{"compound": "bilayer of GaSe-type GaInS2 (S-In-Ga-S from the bottom) on SnS2 with its upper layer shifted 5/6 of the cell's long diagonal from AbC CaaC stacking", "system": "notation read upward, anions as capital letters, coherently strained to a shared lattice, AbC-AbbA at 1/3", "method": "r2SCAN+rVV10", "remark": "not checked against measurements", "energy relative to AbC AbbA stacking [meV per unit cell]": 42.27, "interlayer spacing d (between the facing atomic planes) [Å]": 3.461, "Δφ (electrostatic potential in vacuum, above minus below) [mV]": 419.4}
{"compound": "parallel bilayer of GaSe-type AlSe on ZrS2 in AbC CaaC stacking", "system": "bottom-up stacking notation, uppercase anions, strained into a commensurate 1×1 cell", "method": "HSE06-D3(BJ) on r2SCAN+rVV10 geometries", "remark": "not checked against measurements; sensitive to the layer spacing, which this method didn't relax", "energy relative to AbC AbbA stacking [meV per unit cell]": 105.30}